Calculated properties

A surface Al atom (bonded to 4 O and F, and to O of the adsorbate; 1.9 Å below the adsorbate-free surface's top heavy atom) beside intact adsorbed N2O on amorphous Al2O3 bearing 7.2 fluorine atoms per square nanometer (adsorbed at an areal density of 0.90/nm²) was studied in r2SCAN+rVV10 (remark: one small patch, and a learned potential made the glass; the surface is metastable, as it has a lower form), where its minimum Al–O bond length equals 1.82 Å, its Al-O bond length (max) equals 1.99 Å, its r(Al-F) equals 1.82 Å and its interatomic distance of the Al-O bond (substrate to adsorbate) equals 2.11 Å.